crystal; system; method; remark; ΔE_B(O 1s, initial state) with respect to the pristine-film O average [eV]; change in the atom's initial-state O 1s binding energy on introducing the defect [eV]
amorphous InGaZnO4 of low density (5.53 g/cm³); "O atom (bonded to 2 Ga and 1 Zn; 2.81 Å from the defect) at interstitial H (charge -1; as a hydroxyl; nearest metals Ga at 2.3 Å, Zn at 2.4 Å, Zn at 2.7 Å, Ga at 2.8 Å and In at 2.9 Å)"; r²SCAN; "not checked against measurements; a learned potential made the glass; metals trap two of the electrons, and in HSE06 such forms are almost never as stable as charge +1; without the cell's charged background, about 0.2 eV higher per unit of positive charge; with the core hole its sign may differ"; 0.32; 0.00